DFT results

SrSbBr (#43) was studied in GGA-PBE (remark: doubtful: the gap is so narrow that the bands may be crossed or inverted), where its calculated band gap equals 0.1 eV.